1. CuAlTe2 (R3m), +4.5% uniaxial strain along [1-100], other dimensions held: PBEsol lowest optical phonon frequency at Γ (imaginary shown as negative) 40.30 cm^-1
2. HgZnS<sub>2</sub> (Pmn2<sub>1</sub>): SevenNet-l3i5 (machine-learned potential) lowest optical phonon frequency at Γ (imaginary shown as negative) 28.44 cm^-1
3. VAl<sub>2</sub>F<sub>4</sub> (I4/mmm): HSE06 lowest optical phonon frequency at Γ (imaginary shown as negative) 80.19 cm^-1
4. MgCdZn<sub>2</sub>O<sub>4</sub> (I-4m2): MACE-MPA-0 (machine-learned potential) lowest optical phonon frequency at Γ (imaginary shown as negative) 99.34 cm^-1
5. K<sub>2</sub>Li<sub>2</sub>SnTe<sub>4</sub> (C222): PET-OMat-S+D3(BJ) (machine-learned potential) lowest optical phonon frequency at Γ (imaginary shown as negative) 34.90 cm^-1
6. Ti3MoN2 (Imma): MACE-MPA-0 (machine-learned potential) lowest optical phonon frequency at Γ (imaginary shown as negative) 54.64 cm^-1
7. IrNi<sub>5</sub> (Cmmm), ε<sub>biax</sub> = -2.25% in the (010) plane, all other strains zero: r2SCAN lowest optical phonon frequency at Γ (imaginary shown as negative) 154.9 cm^-1
8. InGa<sub>3</sub>Te<sub>3</sub>S (P3m1): MACE-MPA-0+D3(BJ) (machine-learned potential) lowest optical phonon frequency at Γ (imaginary shown as negative) 21.90 cm^-1
9. Mg2NbPd3 (P4/mmm), -1% biaxial strain in the (100) plane: HSE06 lowest optical phonon frequency at Γ (imaginary shown as negative) 85.12 cm^-1
10. Sn<sub>2</sub>Ge<sub>3</sub> (Imma): r2SCAN (remark: metallic, and in good metals electrons carry most of the heat; the lattice part leaves out scattering by electrons, so may be too high) lowest optical phonon frequency at Γ (imaginary shown as negative) 41.96 cm^-1, mean phonon thermal conductivity κ<sub>ph</sub> at a temperature of 300 K 20.26 W/(m K), mean phonon thermal conductivity κ<sub>ph</sub> at room temperature, excluding phonon-isotope scattering 21.75 W/(m K)
11. RbNa<sub>2</sub>TaSe<sub>4</sub> (I-42m): PET-OMat-S (machine-learned potential) lowest optical phonon frequency at Γ (imaginary shown as negative) 50.04 cm^-1
12. NaCaLuH<sub>6</sub> (P-6): PBEsol lowest optical phonon frequency at Γ (imaginary shown as negative) 46.60 cm^-1, relative permittivity ε<sub>r</sub> (electronic contribution, averaged over directions) 4.761, static refractive index n(0) averaged over directions 2.182, birefringence (n<sub>e</sub> − n<sub>o</sub>) 0.024
13. Fe<sub>2</sub>Pt<sub>3</sub>Co (C2/m): PBEsol lowest optical phonon frequency at Γ (imaginary shown as negative) 90.84 cm^-1
14. LaYP<sub>2</sub> (P4/mmm): PBEsol lowest optical phonon frequency at Γ (imaginary shown as negative) 100.8 cm^-1
15. VCo (Cmmm): PBEsol lowest optical phonon frequency at Γ (imaginary shown as negative) 116.3 cm^-1
16. Au<sub>2</sub>CaSiTe<sub>4</sub> (I-42m): PBEsol lowest optical phonon frequency at Γ (imaginary shown as negative) -31.52 cm^-1
17. CuGa3P2S2 (P-4m2): AM05 lowest optical phonon frequency at Γ (imaginary shown as negative) 70.39 cm^-1
18. GaAl<sub>2</sub>B<sub>2</sub>As<sub>5</sub> (R3m): r2SCAN lowest optical phonon frequency at Γ (imaginary shown as negative) 55.32 cm^-1
19. BaAuGaGe<sub>2</sub> (I-4m2): PET-MAD-S 1.6 (machine-learned potential) lowest optical phonon frequency at Γ (imaginary shown as negative) 14.15 cm^-1
20. ZnAl2Se4 (I-42m), +1% biaxial strain in the (110) plane: r2SCAN lowest optical phonon frequency at Γ (imaginary shown as negative) 91.92 cm^-1
21. NaLaGeO<sub>4</sub> (P4/nmm): PBEsol lowest optical phonon frequency at Γ (imaginary shown as negative) 66.42 cm^-1
22. Al<sub>3</sub>BN<sub>4</sub> (P-43m), external pressure of 6 GPa: r²SCAN+D4 lowest optical phonon frequency at Γ (imaginary shown as negative) 352.1 cm^-1, relative permittivity ε<sub>r</sub> (electronic contribution, averaged over directions) 4.443, static refractive index n(0) averaged over directions 2.108, birefringence (n<sub>e</sub> − n<sub>o</sub>) 0.000
23. Ga5AlSb5As (P3m1): PBEsol lowest optical phonon frequency at Γ (imaginary shown as negative) 28.78 cm^-1, mean phonon thermal conductivity κ<sub>ph</sub> at a temperature of 300 K 18.46 W/(m K), κ<sub>ph</sub>(300 K) perpendicular to the c axis 21.34 W/(m K), mean phonon thermal conductivity κ<sub>ph</sub> at room temperature, excluding phonon-isotope scattering 18.81 W/(m K)
24. ZrAuCd<sub>2</sub> (P4/mmm), fixed ZrAuIn<sub>2</sub> cell: PBEsol lowest optical phonon frequency at Γ (imaginary shown as negative) 46.81 cm^-1